compound	symmetry	system	theory	result
Al1 I4 Na1	I-4	Si_Al center, 1 of 8 replaced	r²SCAN	ΔE_sub 2.99 eV
CaMnNiP2	I-4m2	-	GGA-PBEsol	mean density of states in a window of roughly ±0.4 eV centred on EF 0.648 states/eV per atom